[HSE06] oxygen vacancy in amorphous In–Zn–O (In:Zn = 1:3), O coordination 1 In + 3 Zn, mean of 11 sites, Fermi level at E_C, versus ½O2 (remark: a learned potential made the glass; not checked against measurements; some of its traps are shallow in r2SCAN, and may ionise in a larger cell): ΔE_f (charge 0) = 3.53 eV
[HSE06 (relaxed in HSE06)] chlorine interstitial (Cl_i) in a-In-Ga-Zn-O with In:Ga:Zn = 1:1:4, site where the -1 charge state is a chloride anion, Cl coordinated to three Zn atoms at 2.49, 2.59 and 2.60 Å, E_F at the conduction band edge, with respect to 1/2 Cl2 (remark: a learned potential made the glass; not checked against measurements; one site in one model): ΔE_f (charge -1) = -0.87 eV
[RPBE//rev-vdW-DF2] NH2NH on Rh(111) in the presence of preadsorbed acac (1.3 ligands/nm²), 1.57 nm² cell, acac: acetylacetonate (remark: the same calculation in rev-vdW-DF2 missed its lab check on clean surfaces): formation energy with NH3(g) and H2(g) as reference states = 1.46 eV
[optB88-vdW//rev-vdW-DF2] Mo(111) with adsorbed cyclo-C(CH2CH3)CH2CH2CH2CH2CH2 (remark: the same calculation in rev-vdW-DF2 missed its lab check): formation energy with CH4(g) and H2(g) as reference states = 4.77 eV
[r2SCAN+rVV10//rev-vdW-DF2] CH2C(C)C(C)CH* on Ru(10-11) (remark: the same calculation in rev-vdW-DF2 missed its lab check): formation energy with CH4(g) and H2(g) as reference states = 6.11 eV
[DD-PBE0] N on O's site in amorphous InGaZnO4, at an O site originally bonded to Zn at 1.97 Å, In at 2.06 Å, In at 2.20 Å, In at 2.21 Å, Fermi level at the conduction band minimum, against ½N2 and ½O2 (remark: a learned potential made the glass; not checked against measurements, and a related check on crystals missed; a single hole may be bound too weakly; one site in one model): ΔE_f (charge 0) = 4.92 eV
[RPBE//rev-vdW-DF2] CHCHC on the Sc/Si-terminated ScSi(010) surface (c < a < b setting) (remark: the same calculation in rev-vdW-DF2 missed its lab check): formation energy with CH4(g) and H2(g) as reference states = 4.30 eV
[HISS] substitutional N on the O site in amorphous In-Zn-O (In:Zn = 1:2), O site with bond lengths of 2.02, 2.04 Å (O–Zn) and 2.09, 2.16 Å (O–In) before defect formation, ε_F at the CBM, μ = ½E(N2) and ½E(O2) (remark: a learned potential made the glass; not checked against measurements, and a related check on crystals missed; one site in one model): ΔE_f (charge +1) = 5.82 eV, ΔE_f (charge -1) = 4.16 eV
[HSE06] substitutional fluorine impurity (F_O) in amorphous In-Ga-Zn-O of composition In:Ga:Zn = 1:3:2, average over 4 sites with 1 Ga and 1 Zn in the defect anion's first shell, ε_F at the CBM, chemical potentials ½E(F2) and ½E(O2) (remark: a learned potential made the glass; not checked against measurements; some of its traps are shallow in r2SCAN, and may ionise in a larger cell): ΔE_f (charge -1) = 0.64 eV
[rev-vdW-DF2] CH3C(O)CHC(CH2)O* on Cu(111) (remark: this method missed its lab check): E_f [CH4(g)/H2O(g)/H2(g) reference] = 5.66 eV
[HSE06] near-interface H_i at the GaN(0001)/Al2O3 interface, 0.8 Å into the GaN from interface 2, the N face, (000-1), of GaN against Al2O3, bonded to 1 N at charge +1, bonded to 3 Al at charge -1, Fermi level at the VBM of GaN, against H2 molecules (remark: one site in one model; the H stays a proton, with its electrons on the stack's own atoms; not checked against measurements): ΔE_f, charge state 0 = 2.56 eV
[r2SCAN+rVV10//rev-vdW-DF2] Ti(cyclo[CCHCHCHCH])Cl3 adsorbed on Si-terminated TiSi(210) (axes b < c < a) (remark: the same calculation in rev-vdW-DF2 missed its lab check; a bond is so stretched that an adsorbate may be little more than its pieces): E_f (vs. Ti(s), CH4(g), HCl(g), H2(g)) = -0.46 eV
[r2SCAN] chlorine interstitial (Cl_i) in a-In-Ga-Zn-O with In:Ga:Zn = 2:3:1, where the charge -1 state is a chloride ion with Cl bound to one In at 2.47 Å and another at 2.67 Å, Fermi energy at the conduction band edge, relative to half a Cl2 molecule (remark: a learned potential made the glass; not checked against measurements; one site in one model): ΔE_f (charge -1) = -0.67 eV
[RPBE//rev-vdW-DF2] Ru(acac)2 adsorbed on Ru/Si-terminated CsCl-type RuSi(110), acac: acetylacetonate (remark: the same calculation in rev-vdW-DF2 missed its lab check): E_f (vs. Ru(s), CH4(g), H2O(g), H2(g)) = 14.26 eV
[HSE06] O vacancy in the vicinity of the a-In2O3/a-HfO2 interface, interface 2, depth 3.0 Å into a-HfO2, first shell of 3 Hf, Fermi energy at the a-In2O3 VBM, molecular O2 as reference (remark: one site in one model; a lower structure may be missing; not checked against measurements): ΔE_f, charge state +2 = -1.79 eV
[optB88-vdW//rev-vdW-DF2] Al(CH3) on Al-terminated RuAl(100) (remark: the same calculation in rev-vdW-DF2 missed its lab check): formation energy, ΔE_form, using solid Al, CH4 gas and H2 gas as references = 0.99 eV
[optB88-vdW//rev-vdW-DF2] CH2CHC adspecies on the Si-terminated (011) surface of IrSi (cell axes b < a < c) (remark: the same calculation in rev-vdW-DF2 missed its lab check): formation energy with CH4(g) and H2(g) as reference states = 3.24 eV
[r2SCAN] Ta2N (P-31m), neutral Ta vacancy (remark: not checked against measurements): E_form vs. elemental bulk Ta = 2.55 eV
[r2SCAN] F interstitial in amorphous In-Zn-O (In:Zn = 1:1), site where it relaxes to a fluoride ion in the -1 charge state, d(F–In) = 2.12 Å, d(F–Zn) = 2.27, 2.38 Å, E_F = E_C, μ_F = ½E(F2) (remark: a learned potential made the glass; not checked against measurements; one site in one model): ΔE_f (charge -1) = -3.07 eV
[optB88-vdW//rev-vdW-DF2] Mo((CH3)3CN) adsorbed on Mo/Si-terminated tetragonal MoSi2(110) (remark: the same calculation in rev-vdW-DF2 missed its lab check): E_f (vs. Mo(s), CH4(g), NH3(g), H2(g)) = 3.14 eV
[rev-vdW-DF2] SiI2OCH3 on Si-terminated TaSi2(10-12) (remark: this method missed its lab check): ΔE_f (references: CH4(g), H2O(g), SiH4(g), HI(g), H2(g)) = -2.61 eV
[rev-vdW-DF2] CH3C(CH2)N on Si-terminated NiSi2(111) (remark: this method missed its lab check): E_f [CH4(g)/NH3(g)/H2(g) reference] = 2.53 eV
[rev-vdW-DF2] TiI adsorbed on Si-terminated C54-TiSi2(111) (remark: this method missed its lab check): formation energy, ΔE_form, using solid Ti, HI gas and H2 gas as references = -2.41 eV
[optB88-vdW//rev-vdW-DF2] AlH(N(CH3)3) on the Al-terminated Al3Ti(110) surface (remark: the same calculation in rev-vdW-DF2 missed its lab check): E_f (vs. Al(s), CH4(g), NH3(g), H2(g)) = 1.37 eV